Computed values

CaSc₄O₆ (space group Cmcm), (025) facet by r2SCAN => surface formation energy 1.17 J m⁻²
La5ON4 (space group I4/m), (310) surface by PBEsol => surface formation energy 0.69 J m⁻²
LaNi6Ge4 (space group P-6m2), (0001) surface, no spin by r2SCAN => surface formation energy 1.44 J m⁻²
Co₃Be₂Al (space group P3̄m1), (022̄1) facet, no spin by r2SCAN => surface formation energy 2.91 J m⁻²